CoFe6Pt in No. 123
functional: DFT-r2SCAN
bulk modulus B0: 199 GPa

CuNaO7P2 in No. 9
functional: DFT-r2SCAN
P–O nearest-neighbor distance: 1.47 Å
Cu–O nearest-neighbor distance: 1.81 Å
Na–O nearest-neighbor distance: 2.28 Å

Cl6Rb2Ta in No. 139
functional: r2SCAN+rVV10
Ta spin moment magnitude (with SOC): 0.51 μB

O7Pt2Zn2 in No. 227
functional: DFT-r2SCAN
λ_dip (reflectance): 560 nm
R_min at the reflectivity dip: 13 %